Computed values

We ran LAK on r2SCAN geometries on an O atom (neighbours Ga at 1.96 Å (which has 3 O), Ga at 2.00 Å (5 O), Zn at 2.04 Å (4 O), In at 2.30 Å (5 O); 2.87 Å from the defect) at an O vacancy (charge +1; the missing O was bonded to 1 In, 2 Ga and 1 Zn; nearest metals Ga at 2.0 Å, In at 2.4 Å, Ga at 2.5 Å, Ga at 2.8 Å and Zn at 2.9 Å) in amorphous InGaZnO₄ (a-InGaZnO₄) (remark: a learned potential made the glass; it may ionize in a larger cell; this form is never the stable one in HSE06) and found that its site-projected s spin magnetisation (PAW sphere) is 0.010 electrons and its p spin population ρ_p inside the atom's PAW sphere is 0.052 electrons.